r2SCAN+rVV10 predicts that RuO4 adsorbed on a full inhibitor layer of N,N-dimethylaniline (bound by PhNMe2 → C8H10N* + ½ H2; 1.9 per nm²), less one molecule per cell, on clean Ru(0001) surface (1.57 nm² cell) has a shortest distance from the molecule's O to the surface's Ru of 1.95 Å, a height of the precursor's Ru relative to the undisturbed layer's topmost non-H atom of -0.5 Å and a net Bader charge of the adsorbed molecule of -1.51 e.